Q: What does HSE06 give for B on Mg's site next to Li on Mg's site in MgO in Fm-3m (charge +1, spin 1/2, about Cs symmetry, nucleus: O with 5 Mg at 2.13 to 2.20 Å, with the most spin) (remark: HSE06, which gave the structure, may spread the hole too far)?
A: The ¹⁷O principal hyperfine coupling constant (smallest in magnitude) is 71.6 MHz, the ¹⁷O principal hyperfine coupling constant (middle by magnitude) is 71.7 MHz, the ¹⁷O principal hyperfine coupling constant (largest in magnitude) is -270 MHz and the core correction A$_{1c}$ to the ¹⁷O Fermi-contact hyperfine coupling is 95.6 MHz.

Q: What does HSE06 give for the Cu$_{i}$–Sn$_{Hf}$ pair in m-hafnia (charge +2, spin 1/2, about C1 symmetry, nucleus: O with 1 Cu at 1.91 Å, 2 Hf at 2.15 to 2.21 Å and 1 Sn at 2.17 Å, 1.91 Å from the atom with the most spin)?
A: The ¹⁷O principal hyperfine coupling constant (smallest in magnitude) is -15.8 MHz, the ¹⁷O principal hyperfine coupling constant (middle by magnitude) is -15.8 MHz, the ¹⁷O principal hyperfine coupling constant (largest in magnitude) is -65.7 MHz and the core correction A$_{1c}$ to the ¹⁷O Fermi-contact hyperfine coupling is 13.2 MHz.